[r2SCAN+rVV10] α-cristobalite SiO2(101) with 4.9 single silanols per nm², etch step (*O)3Sn(OH) + HF(g) + H2O(g) → (*O)3SnF + H2O(g) + H2O(g) (HF replacing OH, with H2O as the proton's relay; Sn in place of the reacting Si atom), 1.63 nm² cell (remark: this method missed its lab check on barriers; a barrierless path may exist; a higher saddle may lie on the way; the saddle covers only a later part of the step): transition-state energy (relative to the separated reactants) = -1.42 eV